Computed values

r2SCAN+rVV10//rev-vdW-DF2 run on reaction Al(CH3CH(CH2)CH3)3* → Al(CH3CH(CH2)CH3)2* + CH3CH(CH2)CH3* on Al-terminated θ-CuAl2(001) precovered with 1.1 iPr-amd per nm², 1.83 nm² cell, iPr-amd: N,N'-diisopropylacetamidinate (remark: the same calculation in rev-vdW-DF2 missed its lab check on clean surfaces' barriers; the layer rearranges into a higher form than its reference, and a lower one may exist; the barrier may be far too high, as the top wasn't joined to the reactant; any barrier to entering the layer is left out; no saddle, as the path falls straight to the products) finished: highest energy on the proposed pathway, relative to the vapor-phase reactant = -0.49 eV
rev-vdW-DF2 run on elementary step Co(CO)3(NO)* → Co(CO)2(NO)* + CO* over the Si termination of CoSi2(111) in the presence of preadsorbed cobalt (5.4 atoms/nm²), lateral cell area: 1.12 nm² (remark: this method missed its lab check on clean surfaces' barriers; no saddle was found on the path) finished: highest energy on the proposed pathway, relative to the vapor-phase reactant = -2.74 eV
RPBE//rev-vdW-DF2 run on dissociation of adsorbed HCOOH into adsorbed CHOH and O on CO-precovered Mo(110) (7.1 CO per nm²), lateral cell area: 1.12 nm² (remark: the barrier may be far too high, as the top wasn't joined to the reactant; any barrier to entering the layer is left out; no saddle, as the path falls straight to the products; the top lies below the separated reactants or products) finished: highest energy on the proposed pathway, relative to the vapor-phase reactant = -0.21 eV
rev-vdW-DF2 run on the reaction O2* → 2 O* on Ir(211) precovered with 1.6 (MeCp) per nm², 1.82 nm² cell (remark: this method missed its lab check on clean surfaces' barriers; any barrier to entering the layer is left out; no saddle was found on the path) finished: highest energy on the proposed pathway, relative to the vapor-phase reactant = -2.66 eV